Within OFR2, the BaIrNiSi2 (100) surface (I-4m2, #119) (8.0 Å thick) is found to have a computed bandgap energy of 0.00 eV.
Within LDA, FrCs3H4O4 (P1, #1) is found to have a computed bandgap energy of 3.16 eV.